Simulation summary

[DFT (PBE)] hexagonal Fe3TlTe3 [P63/m, #176], +0.8% uniaxial strain along [0001]: density of electronic states g(E) within roughly 0.4 eV on either side of the Fermi level = 0.647 states/eV per atom, spin polarization near E_F = 37.07 %, highest spin magnetic moment among all atomic sites = 2.173 μ_B, strain energy per atom = 0.226 meV atom⁻¹, uniaxial stress (+ tensile, − compressive) = 0.518 GPa
[r2SCAN meta-GGA] trigonal Hf4ZrNbN6 [P3m1, #156], +3% biaxial strain in the (0001) plane, other dimensions held: density of electronic states g(E) within roughly 0.4 eV on either side of the Fermi level = 0.325 states/eV per atom, strain energy per atom = 38.38 meV atom⁻¹, average in-plane stress (tensile positive) = 17.05 GPa
[DFT (PBEsol)] orthorhombic Pd2Au2In3Sn [Amm2, #38], +2.4% uniaxial strain along [001]: density of electronic states g(E) within roughly 0.4 eV on either side of the Fermi level = 0.331 states/eV per atom, uniaxial stress (+ tensile, − compressive) = 2.115 GPa
[r2SCAN meta-GGA] orthorhombic Zr3Ta3Mo2Si4 [Amm2, #38], +3.6% shear strain between [100] and [001]: density of electronic states g(E) within roughly 0.4 eV on either side of the Fermi level = 0.603 states/eV per atom, strain energy per atom = 9.686 meV atom⁻¹, shear stress σ_s = 5.161 GPa
[PBE+D3(BJ)] trigonal TiMoS2Se2 [P3m1, #156] (remark: doubtful: the average over energy may be far from the value at the Fermi level itself, and can even change the other way): density of electronic states g(E) within roughly 0.4 eV on either side of the Fermi level = 0.291 states/eV per atom
[DFT (PBEsol)] trigonal W5MoN6 [P3m1, #156]: density of electronic states g(E) within roughly 0.4 eV on either side of the Fermi level = 0.661 states/eV per atom
[DFT-LDA] MnPtSb [P42/mmc] (remark: doubtful): density of electronic states g(E) within roughly 0.4 eV on either side of the Fermi level = 0.519 states/eV per atom
[r2SCAN meta-GGA] hexagonal VTaSe4 [P-6m2, #187], no spin (remark: doubtful): density of electronic states g(E) within roughly 0.4 eV on either side of the Fermi level = 0.701 states/eV per atom